First-principles data

Task: estimate the r²SCAN result for rhombohedral Cd7STe6 (#160) (+1% biaxial strain in the (0001) plane).
Answer: volume 34 Å³ per atom